Simulation summary

We ran r2SCAN + a Boltzmann size-effect model on B2 AlNi (grain-boundary-free, perfectly rough surfaces (p = 0), orientationally averaged) (remark: not checked against measurements; its bulk resistivity comes from a calculation that missed its lab check) and found that its thin-film resistivity at 295 K (5 nm thick) is 12.9 μΩ cm, its thin-film resistivity at 295 K (10 nm thick) is 9.43 μΩ cm, its thin-film resistivity at 295 K (20 nm thick) is 7.46 μΩ cm and its thin-film resistivity at 295 K (50 nm thick) is 6.15 μΩ cm.
When a freestanding (111)-oriented ZrO<sub>2</sub> thin film 5 cation layers thick, cut from the ferroelectric orthorhombic Pca2_1 phase (polarization along c, fluorine substituted for oxygen 2:1 on both surfaces, 4 O replaced per surface per 46 Å² cell) is calculated with r2SCAN+rVV10 (remark: not checked against measurements; the k-mesh can miss a band edge), the ionisation energy (polarization's positive face) is 8.57 eV, the ionisation energy (polarization's negative face) is 9.26 eV, the electron affinity (polarization's positive face) is 4.52 eV, the electron affinity (polarization's negative face) is 5.21 eV and the calculated band gap (counting any surface states) is 4.05 eV.
When wurtzite GaN alloyed with B at 16.7% of the cation sites ((0001) film, biaxial strain ε = -2%, one Ga<sub>40</sub>B<sub>8</sub>N<sub>48</sub> quasirandom cell, lowest-lying unconstrained +P to −P path found, 48 f.u.) is calculated with DFT-r2SCAN (remark: not checked against measurements), the switching barrier is 109.3 meV per formula unit.
When a 2-atom Sn cluster on bare GaN(10-10) (lowest form found, unreacted with the surface) is calculated with DFT-PBEsol (remark: the same calculation in r2SCAN+rVV10 missed its lab check), the binding energy per atom against isolated adatoms (positive if bound) is 0.40 eV and the energy to detach one atom as an isolated adatom is 0.79 eV.
When Ca<sub>3</sub>Tl<sub>5</sub> in Cmcm (r2SCAN cell and atomic positions, with c > a > b) is calculated with PBEsol + Boltzmann transport with a constant mean free path (remark: not checked against measurements), the transverse orbital magnetoresistance Δρ/ρ (averaged over three axes, with field times mean free path at 100 T nm) is 4.9 %, the transverse orbital magnetoresistance Δρ/ρ (averaged over three axes, with field times mean free path at 1000 T nm) is 81 %, the longitudinal orbital magnetoresistance Δρ/ρ (averaged over three axes, with field times mean free path at 100 T nm) is 2.4 % and the longitudinal orbital magnetoresistance Δρ/ρ (averaged over three axes, with field times mean free path at 1000 T nm) is 30 %.
When Mg on Zr's site in ZrSiO4 in I41/amd (with the pure elements as reservoirs) is calculated with r2SCAN with HSE06 band edges (remark: not checked against measurements), the formation energy with Fermi level in mid gap is 4.78 eV and the most stable charge with Fermi level in mid gap is -2 e.
We ran HSE06 on r2SCAN geometries on an O atom (bonded to 3 In and 1 Zn; 2.81 Å from the defect) at interstitial H (charge -1; as H on metal; nearest metals In at 1.8 Å, In at 2.1 Å, In at 2.9 Å, In at 2.9 Å and In at 3.2 Å) in amorphous oxide with a metal composition of In:Ga:Zn = 10:1:1 (remark: such values missed their lab check; a learned potential made the glass; usually not the lowest form at this charge) and found that its quadrupole coupling C_Q of ¹⁷O is 3.43 MHz.
We ran r2SCAN+rVV10 on H2S adsorbed on amorphous Si3N4 with 4.3 NH2 and 4.3 NH per nm² (coverage 0.86 per nm², intact) (remark: one small patch, and a learned potential made the glass; the surface is metastable, as it has a lower form) and found that its net Bader charge on the adsorbate is -0.06 e and its vacuum level shift on adsorption is 0.46 eV.
When N<sub>2</sub>H<sub>4</sub>* dissociation to 2 NH<sub>2</sub>* on Mo(110) pre-covered with 8.0 O atoms/nm² (slab area 1.12 × 10⁻¹⁴ cm² per cell) is calculated with harmonic transition-state theory on optB88-vdW//rev-vdW-DF2 (remark: the same calculation in rev-vdW-DF2 missed its lab check on clean surfaces' barriers; any barrier to entering the layer is left out), the log10 of the reaction probability per collision from the gas (300 °C, if the layer doesn't block it) is 0.0.
We ran r2SCAN+rVV10 on the reaction Ge2H6(g) + H* → GeH3* + GeH4(g) (exchange with a surface group; the molecule's Ge atom gives one of its own H atoms to the leaving group, and takes the surface's) at a surface Si atom on H-terminated Si(001)-(2×1) with one subsurface Ge atom directly below the reaction site (slab model with a 2.36 nm² lateral cell) (remark: not checked against measurements) and found that its adsorption energy before reaction (negative if bound) is -0.35 eV, its reaction energy (from the separated reactants to the separated products) is -0.14 eV, its reaction energy (from the separated reactants to the adsorbed products, before desorption) is -0.28 eV and its desorption energy of the gaseous product is 0.13 eV.
When the etch step (*C)2SiH2 + H(g) → (*C)SiH3 + *C• (H• breaking the Si-C back bond, from the Si side; once the site has reacted with 1 H2) on 4H-SiC(0001), with one H on each top Si atom (0.98 nm² cell) is calculated with r2SCAN+rVV10 (remark: on the hexagonally stacked one of this polytype's two terraces), the highest occupied level of the slab (before the step, relative to vacuum) is -6.07 eV and the lowest unoccupied level of the slab (before the step, relative to vacuum) is -3.28 eV.
When (1,3-cyclohexadiene)(p-cymene)ruthenium adsorbed on Si(100)-(2×1) with H-Si-Si-H surface dimers (one H per dimer atom) (supercell area 1.18 nm², p<sub>gas</sub> = 10 Pa) is calculated with transition-state theory on optB88-vdW//r2SCAN+rVV10 (remark: not checked against measurements; crowded by its periodic images), the log10 of the equilibrium fractional coverage by the intact molecule, ignoring reactions (250 °C) is -5.3.
When a 180° wall with an (010) wall plane in the polar o-phase (Pca2_1) of HfO<sub>2</sub> (tetragonal mode keeps its sign, polar-layer registry shifted by half a unit cell, lattice strain of 0% in a and +1.5% in b, normal to the polar direction) is calculated with r2SCAN+rVV10, the mean bond length of Hf (inside a domain) is 2.150 Å, the mean bond length of Hf (at the wall) is 2.184 Å and the mean bond length of Hf (at the moving wall's transition state) is 2.129 Å.
When an intermediate species in the vapor-phase ligand exchange of MoOF<sub>4</sub> with AlH<sub>3</sub> producing MoH(O)F<sub>3</sub> and AlH<sub>2</sub>F (singlet, both breaking and forming bonds present) is calculated with ωB97X-V, the Al-F distance (bond that the reaction forms) is 1.74 Å and the Al-F Mayer bond order (bond that the reaction forms) is 0.74.
When Co substituting for Al (CoAl) in cubic AlP is calculated with DFT-HSE06 (remark: a charge may not be stable; this method missed its lab check), the highest stable charge is 1 e.
We ran r2SCAN+rVV10//rev-vdW-DF2 on W(110) with adsorbed Al(CH<sub>3</sub>) (remark: the same calculation in rev-vdW-DF2 missed its lab check) and found that its formation energy (against Al(s), CH4(g) and H2(g)) is -0.88 eV.
When the reaction N2H4* → 2 NH2* on Ru(0001) precovered with 0.6 cymene per nm² (1.59 nm² cell, cymene: p-cymene) is calculated with rev-vdW-DF2 (remark: this method missed its lab check on clean surfaces' barriers; any barrier to entering the layer is left out), the energy of the transition state relative to the gas-phase reactant is -1.15 eV.
When the reaction O-H* + HfCl4 → O-HfCl3* + HCl (first ligand exchange) on non-crystalline Ta<sub>2</sub>O<sub>5</sub> bearing 4.7 surface OH groups per nm² (simulation box cross-sectional area: 1.27 nm2) is calculated with r2SCAN+rVV10 (remark: one patch of a glass that a learned potential made), the zero-point correction to the activation barrier (from the adsorbed state) is -0.14 eV, the zero-point correction to the transition-state energy (relative to the separated reactants) is -0.13 eV and the zero-point correction to the adsorption energy before reaction is 0.02 eV.
We ran r2SCAN+rVV10 on ZrO<sub>2</sub>:Ge (6.25 cat%) in the monoclinic P21/c phase (epitaxially strained to the (111) plane of the polar phase at +3% biaxial strain, in its own lowest-energy orientation, single Zr<sub>30</sub>Ge<sub>2</sub>O<sub>64</sub> SQS) and found that its mean Born effective charge of Ge is 4.49 e, its mean Born effective charge of Zr is 5.31 e and its mean Born effective charge of O is -2.63 e.
We ran detailed balance with unit sticking on r2SCAN+rVV10//rev-vdW-DF2 on Rh(111) with adsorbed PF<sub>3</sub> (remark: the same calculation in rev-vdW-DF2 missed its lab check on binding energies; the slab's lower magnetic state isn't used) and found that its log10 of the desorption rate constant in s⁻¹ (200 °C) is -6.7, its log10 of the desorption rate constant in s⁻¹ (300 °C) is -2.7 and its log10 of the desorption rate constant in s⁻¹ (400 °C) is 0.1.
We ran harmonic transition-state theory on optB88-vdW//rev-vdW-DF2 on Ti(CH<sub>3</sub>NCH<sub>2</sub>)(a) → Ti(a) + CH<sub>3</sub>NCH<sub>2</sub>(a) on the Ti<sub>5</sub>Si<sub>3</sub>(0001) surface terminated by both Si and Ti (remark: the same calculation in rev-vdW-DF2 missed its lab check on barriers; the program warned about an electronic state; its magnetic state may differ from rev-vdW-DF2's) and found that its log10 of the backward rate constant in s⁻¹ (300 °C, per site at unit coverages) is 10.0.
We ran B2GP-PLYP-D3(BJ)//ωB97X-D3(BJ) on the gas-phase dissociative electron attachment e⁻ + IrHCl2 → IrCl2 + H⁻ (remark: not checked against measurements) and found that its thermochemical threshold energy at 0 K is 2.18 eV.
We ran r2SCAN on r2SCAN+rVV10 geometries on one Ar atom in a-C:H network whose H atomic fraction is 36% (represented by C<sub>96</sub>H<sub>54</sub>) (most favorable site in one cell, center to nearest glass atom 2.35 Å before insertion, shortest contact after insertion 2.44 Å for Ar–H) (remark: not checked against measurements; the glass is a bond-switching model) and found that its solution energy (from the free gas, negative if bound) is 0.50 eV.
When gaseous Ru(allyl)2(cod) (name: bis(allyl)(1,5-cyclooctadiene)ruthenium) is calculated with B2GP-PLYP-D3(BJ)//ωB97X-D3(BJ) (remark: not checked against measurements; an electronic state is unsure), the vertical ionization energy is 7.73 eV.
When the cleavage of the Zr–O bond by aqueous H<sub>2</sub>PO<sub>4</sub>⁻ in the Zr(OH)<sub>3</sub>-OZr(OH)<sub>3</sub> cluster model of ZrO<sub>2</sub> (3 additional explicit H₂O, etchant at 1 mol L⁻¹, path starting with binding of the new group at the metal center) is calculated with ωB97M-V/SMD//B3LYP-D4 (remark: this method missed its lab check; the metal has fewer neighbors than in many solids, so may react far more easily than its film; the metal may hold too few waters; ωB97M-V's barriers on metals are below measured ones; forms with a further bridge, which can be much lower, were left out), the gas-phase electronic part of the Gibbs energy barrier at 25 °C is 28.5 kJ/mol, the continuum solvation part of the Gibbs energy barrier at 25 °C is 21.9 kJ/mol, the zero-point part of the Gibbs energy barrier at 25 °C is 0.6 kJ/mol, the thermal enthalpy part of the Gibbs energy barrier at 25 °C is -2.9 kJ/mol and the entropic (-TΔS) part of the Gibbs energy barrier at 25 °C is 5.9 kJ/mol.
We ran DD-r2SCAN + one-dimensional multiphonon theory with HSE06 coupling on an oxygen divacancy (VO–VO) in zincite (OZn) (total magnetic moment 0 μB for q = +2 and 1 μB for q = +1) (remark: one charge is never the lowest (negative U); from an extrapolated curve; such values missed their lab check badly, and real capture can be far faster) and found that its direct multiphonon capture cross-section at 300 K (hole capture at charge +1) is 1.5e-24 cm².
When a Hf vacancy (VHf) in hafnon (HfO<sub>4</sub>Si) (total magnetic moment 1 μB for q = +1 and 0 μB for q = 0) is calculated with DD-r2SCAN, the transition level above valence band (+1/0) is 1.80 eV and the transition level below conduction band (+1/0) is 6.79 eV.
We ran DFT-r2SCAN on C bound to a monovacancy in Ta in Im-3m (C neighboring 6 Ta, incl. vacancy formation, μ_C from CH<sub>4</sub> with H<sub>2</sub> as product) (remark: not checked against measurements) and found that its solution energy (without zero-point energy) is 2.73 eV and its solution energy (with zero-point energy) is 2.18 eV.
When gaseous CoF(CO)3⁺ (quartet, cation of: tricarbonylfluorocobalt) is calculated with ωB97X-D3(BJ) (remark: a ground state's spin is unsure), the Hirshfeld charge on the Co atom is 0.44 e, the Hirshfeld charge on the F atom is -0.25 e, the Hirshfeld charge on each carbonyl ligand is 0.27 e, the Hirshfeld spin population on the Co atom is 2.60, the Hirshfeld spin population on the F atom is 0.25 and the Hirshfeld spin population on each carbonyl ligand is 0.05.
When diffusion of subsurface H toward the Si-terminated NiSi<sub>2</sub>(111) surface (H coverage 2.0 atoms/nm², from the most stable site at 2.58–5.16 Å depth to the most stable subsurface site up to 2.58 Å deep, tunneling neglected) is calculated with BEEF-vdW + harmonic transition-state theory on rescaled rev-vdW-DF2 geometries and vibrations (remark: not checked against measurements), the log10 of the rate constant in s⁻¹ (200 °C) is 10.9, the log10 of the rate constant in s⁻¹ (300 °C) is 11.3 and the log10 of the rate constant in s⁻¹ (400 °C) is 11.6.
We ran ωB97M-V//ωB97X-D3(BJ) on the gas-phase dissociative ionization e⁻ + NbEtCl4 → NbCl4⁺ + C2H5 + 2 e⁻ (remark: not checked against measurements) and found that its thermochemical threshold energy at 0 K is 9.39 eV.
When the dissociation of adsorbed CH<sub>3</sub>CH<sub>2</sub>CH<sub>3</sub> into adsorbed CH<sub>3</sub>CH<sub>2</sub>CH<sub>2</sub> and H on the Al/Ir-terminated IrAl(110) surface is calculated with rev-vdW-DF2, the C-H distance in the transition state (breaking bond) is 1.51 Å, the magnitude of the transition state's imaginary frequency (rigid slab) is 760 cm-1, the net Bader charge on the adsorbate in the transition state is -0.04 e and the zero-point correction to the forward barrier is -0.08 eV.